DFT results

La₆SnSb₅ (C2/m, monoclinic) was studied in r²SCAN+rVV10, where its Bader partial charge averaged over La sites equals 1.56 e, its Bader partial charge averaged over Sn sites equals -1.51 e and its Bader partial charge averaged over Sb sites equals -1.57 e.

C₅H₅ClNO₄Re (P2₁/c, monoclinic) was studied in r²SCAN+rVV10, where its Bader partial charge averaged over N sites equals -1.36 e, its Bader partial charge averaged over H sites equals 0.23 e, its Bader partial charge averaged over Re sites equals 2.91 e, its Bader partial charge averaged over C sites equals 0.24 e, its Bader partial charge averaged over O sites equals -0.95 e and its Bader partial charge averaged over Cl sites equals -0.12 e.

AgHg₂PaI₆ (P3̄m1, trigonal) was studied in r²SCAN+rVV10, where its Bader partial charge averaged over Ag sites equals 0.34 e, its Bader partial charge averaged over Hg sites equals -0.01 e, its Bader partial charge averaged over Pa sites equals 2.11 e and its Bader partial charge averaged over I sites equals -0.41 e.

Sc₂O₂IBr (C2/m, monoclinic) was studied in r²SCAN+rVV10, where its Bader partial charge averaged over Sc sites equals 2.03 e, its Bader partial charge averaged over O sites equals -1.36 e, its Bader partial charge averaged over I sites equals -0.66 e and its Bader partial charge averaged over Br sites equals -0.70 e.

NaGaTa(PO₄)₃ (R3c, rhombohedral) was studied in DFT-r2SCAN, where its Bader partial charge averaged over Na sites equals 0.91 e, its Bader partial charge averaged over Ga sites equals 2.19 e, its Bader partial charge averaged over Ta sites equals 3.16 e, its Bader partial charge averaged over P sites equals 3.91 e and its Bader partial charge averaged over O sites equals -1.50 e.

LiTlSn₂Br₆ (R3, rhombohedral) was studied in r²SCAN+rVV10, where its Bader partial charge averaged over Li sites equals 0.92 e, its Bader partial charge averaged over Tl sites equals 0.69 e, its Bader partial charge averaged over Sn sites equals 1.18 e and its Bader partial charge averaged over Br sites equals -0.66 e.

Within DFT-r2SCAN, Zr₄Rh₃Ge (Pm, monoclinic) is found to have a Bader partial charge averaged over Zr sites of 1.58 e, a Bader partial charge averaged over Rh sites of -1.66 e and a Bader partial charge averaged over Ge sites of -1.34 e.

Ca₃AuZn₂ (P4/mmm, tetragonal) was studied in DFT-r2SCAN, where its Bader partial charge averaged over Ca sites equals 1.32 e, its Bader partial charge averaged over Au sites equals -1.52 e and its Bader partial charge averaged over Zn sites equals -1.22 e.

Within DFT-r2SCAN, Ti₂PdC (Cmcm, orthorhombic) is found to have a Bader partial charge averaged over Ti sites of 1.56 e, a Bader partial charge averaged over Pd sites of -1.08 e and a Bader partial charge averaged over C sites of -2.03 e.

BaTe3 (Pmma) was studied in r²SCAN+rVV10, where its Bader partial charge averaged over Ba sites equals 1.43 e and its Bader partial charge averaged over Te sites equals -0.48 e.

Within DFT-r2SCAN, HfPdCuSi₂ (I4̄m2, tetragonal) is found to have a Bader partial charge averaged over Hf sites of 1.68 e, a Bader partial charge averaged over Pd sites of -0.98 e, a Bader partial charge averaged over Cu sites of -0.09 e and a Bader partial charge averaged over Si sites of -0.30 e.

C12H20F2GeN2O2 (C2/c) was studied in r²SCAN+rVV10, where its Bader partial charge averaged over N sites equals -1.30 e, its Bader partial charge averaged over H sites equals 0.04 e, its Bader partial charge averaged over Ge sites equals 2.18 e, its Bader partial charge averaged over C sites equals 0.31 e, its Bader partial charge averaged over O sites equals -1.26 e and its Bader partial charge averaged over F sites equals -0.78 e.

HfRhPdSn (F4̄3m, cubic) was studied in DFT-r2SCAN, where its Bader partial charge averaged over Hf sites equals 1.74 e, its Bader partial charge averaged over Rh sites equals -1.16 e, its Bader partial charge averaged over Pd sites equals -0.84 e and its Bader partial charge averaged over Sn sites equals 0.26 e.

Within DFT-r2SCAN, LiSn₂F₅ (Cc, monoclinic) is found to have a Bader partial charge averaged over Li sites of 0.92 e, a Bader partial charge averaged over Sn sites of 1.59 e and a Bader partial charge averaged over F sites of -0.82 e.

RbCoFe₂Br₈ (P1, triclinic) was studied in r²SCAN+U+rVV10, where its Bader partial charge averaged over Rb sites equals 0.87 e, its Bader partial charge averaged over Co sites equals 1.14 e, its Bader partial charge averaged over Fe sites equals 1.31 e and its Bader partial charge averaged over Br sites equals -0.58 e.

Within DFT-r2SCAN, Y₃Pd₇Si₄ (C2/m, monoclinic) is found to have a Bader partial charge averaged over Y sites of 1.77 e, a Bader partial charge averaged over Pd sites of -0.78 e and a Bader partial charge averaged over Si sites of 0.04 e.

Mn₂CoPtN (P4/mmm, tetragonal) was studied in DFT-r2SCAN, where its Bader partial charge averaged over Mn sites equals 1.11 e, its Bader partial charge averaged over Co sites equals 0.59 e, its Bader partial charge averaged over Pt sites equals -1.30 e and its Bader partial charge averaged over N sites equals -1.51 e.

Within DFT-r2SCAN, CrPt₉Sb₂ (P4/mmm, tetragonal) is found to have a Bader partial charge averaged over Cr sites of 1.13 e, a Bader partial charge averaged over Pt sites of -0.36 e and a Bader partial charge averaged over Sb sites of 1.06 e.

La2NiO4 (Cmce) was studied in r²SCAN+U, where its Bader partial charge averaged over La sites equals 2.10 e, its Bader partial charge averaged over Ni sites equals 1.26 e and its Bader partial charge averaged over O sites equals -1.36 e.

Sc2PTe (R3m) was studied in DFT-r2SCAN, where its Bader partial charge averaged over Sc sites equals 1.62 e, its Bader partial charge averaged over P sites equals -1.96 e and its Bader partial charge averaged over Te sites equals -1.27 e.

Within DFT-r2SCAN, SrLaCu₃ (Cmcm, orthorhombic) is found to have a Bader partial charge averaged over Sr sites of 1.16 e, a Bader partial charge averaged over La sites of 1.44 e and a Bader partial charge averaged over Cu sites of -0.87 e.

Within DFT-r2SCAN, Hf₂GaN (R3̄m, rhombohedral) is found to have a Bader partial charge averaged over Hf sites of 1.57 e, a Bader partial charge averaged over Ga sites of -1.15 e and a Bader partial charge averaged over N sites of -2.00 e.

Within DFT-r2SCAN, Rh5Zn2GeB2 (P4/mbm) is found to have a Bader partial charge averaged over Rh sites of -0.38 e, a Bader partial charge averaged over Zn sites of 0.68 e, a Bader partial charge averaged over Ge sites of 0.38 e and a Bader partial charge averaged over B sites of 0.08 e.

Within DFT-r2SCAN, CrRhPt (I4mm, tetragonal) is found to have a Bader partial charge averaged over Cr sites of 0.97 e, a Bader partial charge averaged over Rh sites of -0.37 e and a Bader partial charge averaged over Pt sites of -0.60 e.

Within DFT-r2SCAN, Zr₆TiGa₂ (P6̄2m, hexagonal) is found to have a Bader partial charge averaged over Zr sites of 0.81 e, a Bader partial charge averaged over Ti sites of -1.20 e and a Bader partial charge averaged over Ga sites of -1.81 e.

La₅Ge₂P₂ (Cmce, orthorhombic) was studied in r²SCAN+rVV10, where its Bader partial charge averaged over La sites equals 1.36 e, its Bader partial charge averaged over Ge sites equals -1.59 e and its Bader partial charge averaged over P sites equals -1.81 e.

Hf3Pd2Si3 (Cmcm) was studied in DFT-r2SCAN, where its Bader partial charge averaged over Hf sites equals 1.47 e, its Bader partial charge averaged over Pd sites equals -1.12 e and its Bader partial charge averaged over Si sites equals -0.72 e.

Within r²SCAN+rVV10, Tl₂CeUS₄ (P2/m, monoclinic) is found to have a Bader partial charge averaged over Tl sites of 0.59 e, a Bader partial charge averaged over Ce sites of 1.83 e, a Bader partial charge averaged over U sites of 1.95 e and a Bader partial charge averaged over S sites of -1.24 e.

wurtzite-stannite Cu₂MnGeSe₄ was studied in DFT-r2SCAN, where its Bader partial charge averaged over Cu sites equals 0.43 e, its Bader partial charge averaged over Mn sites equals 1.12 e, its Bader partial charge averaged over Ge sites equals 0.98 e and its Bader partial charge averaged over Se sites equals -0.74 e.

Within DFT-r2SCAN, MgHf2P3 (P-3m1) is found to have a Bader partial charge averaged over Mg sites of 1.68 e, a Bader partial charge averaged over Hf sites of 1.88 e and a Bader partial charge averaged over P sites of -1.81 e.

Within r²SCAN+rVV10, AgCuSn₂Te₄ (Fmm2, orthorhombic) is found to have a Bader partial charge averaged over Ag sites of 0.18 e, a Bader partial charge averaged over Cu sites of 0.24 e, a Bader partial charge averaged over Sn sites of 0.68 e and a Bader partial charge averaged over Te sites of -0.45 e.

Within r²SCAN+rVV10, C₆H₁₂N₂O₅S (P1̄, triclinic) is found to have a Bader partial charge averaged over C sites of 0.23 e, a Bader partial charge averaged over H sites of 0.34 e, a Bader partial charge averaged over O sites of -1.39 e, a Bader partial charge averaged over N sites of -1.27 e and a Bader partial charge averaged over S sites of 4.05 e.